r2SCAN meta-GGA gives Ga3ZrO6 (space group C2/m, No. 12) a crystal density of 4.90 g/cm3, an energy relative to the most stable decomposition products of 58 meV per atom and a cohesion energy of 5.59 eV per atom.
r2SCAN meta-GGA predicts that Ag2AlSn3Ge3 (space group Pmma, No. 51) (spin polarisation off) has a crystal density of 6.09 g/cm3, a cohesion energy of 3.38 eV per atom and a total DOS at the Fermi energy of 0.112 per eV per atom.
r2SCAN+U predicts that Lu5Cu3O12 (space group P1, No. 1) has a crystal density of 8.42 g/cm3 and an energy relative to the most stable decomposition products of 74 meV per atom.
r2SCAN meta-GGA gives Mo2Mn4Zn5Al2B2 (space group Cmmm) a crystal density of 6.86 g/cm3, an energy relative to the most stable decomposition products of 65 meV per atom, a cohesion energy of 3.63 eV per atom and a total DOS at the Fermi energy of 0.35 per eV per atom.
r2SCAN meta-GGA predicts that Hf2Mo2N (space group Fd-3m, No. 227) has a crystal density of 12.08 g/cm3, an energy relative to the most stable decomposition products of 102 meV per atom, a cohesion energy of 6.53 eV per atom and a total DOS at the Fermi energy of 0.38 per eV per atom.
r2SCAN meta-GGA predicts that Fe4Ni2Pt (space group Cmmm) has a crystal density of 10.46 g/cm3, an energy relative to the most stable decomposition products of 20 meV per atom, a cohesion energy of 4.96 eV per atom and a total DOS at the Fermi energy of 0.61 per eV per atom.
r2SCAN+rVV10 gives SnMoO3 (space group P21/c, No. 14) a crystal density of 6.18 g/cm3, an energy relative to the most stable decomposition products of 27 meV per atom, a cohesion energy of 5.46 eV per atom and a total DOS at the Fermi energy of 0.09 per eV per atom.
r2SCAN meta-GGA predicts that ScRuSn2 (space group Cmcm, No. 63) has a crystal density of 7.86 g/cm3, an energy relative to the most stable decomposition products of 51 meV per atom, a cohesion energy of 4.65 eV per atom and a total DOS at the Fermi energy of 0.40 per eV per atom.
r2SCAN meta-GGA gives SnSi5 (space group P-1, No. 2) a crystal density of 3.23 g/cm3, an energy relative to the most stable decomposition products of 64 meV per atom and a cohesion energy of 4.37 eV per atom.
r2SCAN+U predicts that CoFe2Sc2O7 (space group P63mc, No. 186) has a crystal density of 4.51 g/cm3 and an energy relative to the most stable decomposition products of 43 meV per atom.
r2SCAN+rVV10 gives C19N (space group P-1, No. 2) a crystal density of 2.33 g/cm3, an energy relative to the most stable decomposition products of 43 meV per atom and a cohesion energy of 7.52 eV per atom.
r2SCAN meta-GGA gives TiIrO4 (space group P-3m1) a crystal density of 6.10 g/cm3, an energy relative to the most stable decomposition products of 269 meV per atom, a cohesion energy of 5.73 eV per atom and a total DOS at the Fermi energy of 0.44 per eV per atom.
r2SCAN+U gives VSi(BO3)2 (space group R-3, No. 148) a crystal density of 3.86 g/cm3 and an energy relative to the most stable decomposition products of 50 meV per atom.
r2SCAN+rVV10 gives ZrSnSiO6 (space group Pna21, No. 33) a crystal density of 5.09 g/cm3, an energy relative to the most stable decomposition products of 245 meV per atom and a cohesion energy of 6.21 eV per atom.
r2SCAN meta-GGA gives BeReN3 (space group C2/m, No. 12) a crystal density of 3.47 g/cm3, an energy relative to the most stable decomposition products of 319 meV per atom and a cohesion energy of 5.37 eV per atom.
r2SCAN meta-GGA gives Nb2VN3 (space group P-6m2, No. 187) a crystal density of 7.53 g/cm3, an energy relative to the most stable decomposition products of 47 meV per atom, a cohesion energy of 6.61 eV per atom and a total DOS at the Fermi energy of 0.33 per eV per atom.